Simulation summary

Compound, Symmetry, Case, Functional, Remark, Result
ThRhAl, P-62m, -, GGA-PBEsol, without LO-TO splitting, highest optical phonon frequency at Γ 321 1/cm
NiAs-type SnCu, -, "(10-10) surface, thickness t = 7.1 Å", PBE+D3(BJ), -, electron work function 4.1 eV
AgAu₃As₄O₁₂, C2, -, PBE+D4, doubtful: it includes the strain energy of another functional's geometry, formation energy -0.5 eV atom⁻¹
Ta₂Nb₂C₃, R3m, -, GGA-PBEsol, -, lattice constant a 3.110 Å; unit-cell edge length c 30.52 Å; mass density 11.38 g cm⁻³; average nearest-neighbor distance 2.184 Å; shortest interatomic contact 2.137 Å
ordered Ta₀.₅Nb₀.₅Mo₀.₅W₀.₅As₄, Cm, -, PET-OMAD-S (machine-learned potential), -, shear sound speed (polycrystalline) 2.936 km/s; elastic-constant Debye temperature T_D 376.4 K
MoSeTe, P-3m1, "two-dimensional (2D) nanosheet, 2-layer", rev-vdW-DF2, -, average nearest-neighbor distance 2.611 Å; thickness d from the bottommost to the topmost atom 10.47 Å; mean interlayer distance 7.059 Å
In₃Se₂S, Cm, -, PBE+D3(BJ), -, lattice constant a 16.54 Å; lattice parameter b 3.974 Å; unit-cell edge length c 12.30 Å; mass density 5.284 g cm⁻³; average nearest-neighbor distance 2.603 Å; conventional unit cell angle β 123.9 °
ordered Sn₀.₅Si₀.₅O₂, Pmn2₁, -, PBEsol+D3(BJ), -, theoretical energy band gap 1.7 eV
sulvanite-type Cu3TaS4, P-43m, -, GGA-PBE, -, formation energy -0.6 eV atom⁻¹
ordered HfS₀.₅SeTe₀.₅, P3m1, -, optB88-vdW, -, electronic DOS in a window of about ±0.4 eV centered on the Fermi energy 0.142 states/eV per atom
Na₂Nb₄O₁₁, C2/m, "point defect Cu_Na, 1 in every 4 substituted", MACE-MPA-0 (machine-learned potential), -, ΔE_sub 3.3 eV
ordered Bi₂Se₀.₅Te₂.₅, Pm, "two-dimensional (2D) nanosheet, layer number N = 1", PET-MAD-S 1.6 (machine-learned potential), doubtful: it includes the strain energy of another functional's geometry, formation energy -0.3 eV atom⁻¹